r2SCAN+SOC gives AuIn$_5$Te$_8$ (gold indium telluride) (C2, #5) a valence spin splitting of 5 meV, a valence spin splitting coefficient α of 0.21 eV Å, a conduction spin splitting of 0.00 meV and a conduction spin splitting coefficient α of 0.27 eV Å. r2SCAN predicts that AgPu(SO$_4$)$_2$ (C2/m, #12) has a sizes of spin moments (with spin-orbit coupling, Pu) of 4.36 μB and a net spin moment (with spin-orbit coupling) of 4.87 μB per formula unit.